Simulation summary

We ran r²SCAN on CaBi2TeO8 in Cmmm and found that its C11 is 301 GPa, its C12 is 8.7 GPa, its C13 is 81.5 GPa, its C22 is 254 GPa, its C23 is 113 GPa and its C33 is 275 GPa.